Task: estimate the r²SCAN+rVV10 result for Ba2TeF2 (space group P4/mmm).
Answer: formation enthalpy -3.36 eV per atom